Q: What does MS0 give for K2Cu3Ge5O14 [P-1] (remark: doubtful: it includes the strain energy of another functional's geometry)?
A: The E_f is -1.63 eV atom⁻¹.

Task: estimate the PET-OMat-S (machine-learned potential) result for TiAu3Zn2 [P4/mmm].
Answer: E_f -0.31 eV atom⁻¹

Q: What does HSE06 hybrid DFT give for Zr4TaN4 [I4/m] (remark: doubtful: it includes the strain energy of another functional's geometry)?
A: The E_f is -1.60 eV atom⁻¹.

Task: estimate the HSE06 hybrid DFT result for Ni4ZnAl3 [P4/mmm] (remark: doubtful: it includes the strain energy of another functional's geometry).
Answer: E_f -0.61 eV atom⁻¹

Q: What does DFT (PBEsol) give for MgPb2SnSe2S2 [P21/m]?
A: The E_f is -0.69 eV atom⁻¹.

Q: What does HSE06 hybrid DFT give for Ca2ScO3 [Immm] (remark: doubtful: it includes the strain energy of another functional's geometry)?
A: The E_f is -2.91 eV atom⁻¹.

Q: What does MACE-MPA-0 (machine-learned potential) give for Ac2Cu2O2SeS [Imma]?
A: The E_f is -2.08 eV atom⁻¹.

Q: What does DFT (PBEsol) give for FePt4Ni3 [I4/mmm]?
A: The E_f is -0.15 eV atom⁻¹.